According to r2SCAN meta-GGA, Al3CuPt2Zr3 (P-62m) has a ρ × λ (worst axis) of 65.8 ×10⁻¹⁶ Ω m².